Calculated properties

Formula & System & Theory & Remark & Result \\
\hline
clean Ru(0001) surface & reaction Ru(tmm)(CO)3 → C7H5O3Ru* + H* (by C-H scission; Ru(tmm)(CO)3 = tricarbonyl(trimethylenemethane)ruthenium) at a full inhibitor layer of benzenethiol (bound by PhSH → C6H5* + S* + ½ H2; 1.9 per nm²), 1.57 nm² cell & optB88-vdW//r²SCAN+rVV10 & not checked against measurements; the inhibitors move aside, over an unknown barrier & E$_{TS}$ relative to the separated reactants 1.03 eV; ΔE‡ (from the adsorbed state) 1.74 eV; shift of the transition-state energy by the inhibitor, inhibited less uninhibited surface, each at its best site 3.76 eV; E(adsorbed products) − E(separated reactants) 0.69 eV \\
dried amorphous SiO2, with strained, exposed Si and 1.4 free OH per nm² & reaction [C4H9S]* + MoO2Cl2 → Cl* + [C4H9S]MoO2Cl at a full inhibitor layer of butanethiol (bound by BuSH → C4H9S* + H*; 0.7 per nm²), 1.45 nm² cell & HSE06-D3(BJ)//r²SCAN+rVV10 & not checked against measurements; one patch of a glass that a learned potential made; the slab has a lower form & E$_{TS}$ relative to the separated reactants 0.21 eV; ΔE‡ (from the adsorbed state) 1.01 eV; E(adsorbed products) − E(separated reactants) -0.77 eV; overall reaction energy, separated reactants to separated products 0.23 eV \\
clean W(110) surface & reaction Hf(NMe2)4 → Hf(NMe2)3* + NMe2* (Hf(NMe2)4 = tetrakis(dimethylamido)hafnium) at a full inhibitor layer of benzotriazole (bound by benzotriazole → C6H5N3*; 2.0 per nm²), 1.48 nm² cell & r²SCAN+rVV10 & not checked against measurements & E$_{TS}$ relative to the separated reactants 0.67 eV; ΔE‡ (from the adsorbed state) 1.80 eV; shift of the transition-state energy by the inhibitor, inhibited less uninhibited surface, each at its best site 4.26 eV; E(adsorbed products) − E(separated reactants) -1.40 eV \\
a-Si$_3$N$_4$ slab terminated by NH$_2$ (4.3 nm⁻²) and NH (4.3 nm⁻²) & reaction [C5H7O2]* + RuCp2 → C5H5* + [C5H7O2]Ru(C5H5) (RuCp2 = bis(cyclopentadienyl)ruthenium) at a full inhibitor layer of acetylacetone (enol) (bound by Hacac + NH2* → C5H7O2* + NH3; 3.4 per nm²), less one molecule per cell,, 1.16 nm² cell & optB88-vdW//r²SCAN+rVV10 & not checked against measurements; from a constrained structure, not a true saddle; its edge-sharing tetrahedra may be unusually reactive; one patch of a glass that a learned potential made; the slab has a lower form & E$_{TS}$ relative to the separated reactants 4.67 eV; ΔE‡ (from the adsorbed state) 5.57 eV \\